First-principles data

Q: What does B2GP-PLYP-D3(BJ)//ωB97X-D3(BJ) give for the gas-phase ion-pair formation e⁻ + RhMe → Rh⁺ + CH3⁻ + e⁻ (remark: not checked against measurements; a ground state's spin is unsure; an atom's spin-orbit lowering may be too small)?
A: The thermochemical threshold at 0 K is 9.77 eV.

Q: What does PBE0-D3(BJ)//ωB97X-D3(BJ) give for the gas-phase dissociative electron attachment e⁻ + SiMe(OMe)3 → SiMe(OMe)2⁻ + OCH3 (remark: not checked against measurements)?
A: The thermochemical threshold at 0 K is 3.93 eV.

Q: What does PBE0-D3(BJ)//ωB97X-D3(BJ) give for the gas-phase DEA channel W(CF$_{3}$)F$_{5}$ + e⁻ → WF$_{5}$⁻ + CF$_{3}$ (remark: not checked against measurements)?
A: The thermochemical threshold at 0 K is -0.57 eV.

Task: estimate the PBE0-D3(BJ)//ωB97X-D3(BJ) result for the dipolar dissociation (DD) channel e⁻ + SbH$_{2}$I → H⁻ + [SbHI]⁺ + e⁻ (gas phase) (remark: not checked against measurements).
Answer: thermochemical threshold at 0 K 10.12 eV

Task: estimate the CCSD(T)//ωB97X-D3(BJ) result for the reaction Ca(O$_{2}$CH)(g) + e⁻ → Ca⁺(g) + O$_{2}$CH⁻(g) + e⁻ (remark: not checked against measurements).
Answer: thermochemical threshold at 0 K 7.39 eV

Task: estimate the r2SCAN-D4//ωB97X-D3(BJ) result for the gas-phase dissociative ionization e⁻ + Rh(acac)(cod) → Rh(cod)⁺ + acac + 2 e⁻ (acac: acetylacetonato, cod: 1,5-cyclooctadiene) (remark: not checked against measurements).
Answer: thermochemical threshold at 0 K 10.33 eV

Q: What does B2GP-PLYP-D3(BJ)//ωB97X-D3(BJ) give for the gas-phase dissociative ionization e⁻ + WO2(OEt)2 → WO2(OEt) + OEt⁺ (rearranged) + 2 e⁻ (remark: not checked against measurements)?
A: The thermochemical threshold at 0 K is 11.05 eV.

Q: What does PBE0-D3(BJ)//ωB97X-D3(BJ) give for the gas-phase dissociative ionization e⁻ + Li(O2CH) → Li + O2CH⁺ (rearranged) + 2 e⁻ (remark: not checked against measurements)?
A: The thermochemical threshold at 0 K is 12.70 eV.